Computed values

Formula & Space group & Method & Remark & Highest phonon wavenumber at q = 0 (without LO–TO splitting) [1/cm] \\
\hline
CdZnPb$_{2}$Bi$_{4}$ & I$\bar{4}$ & PET-OMAD-S (machine-learned potential) & without LO-TO splitting & 165 \\
YSc2Al2N5 & I4/mmm & PBEsol & without LO-TO splitting & 750 \\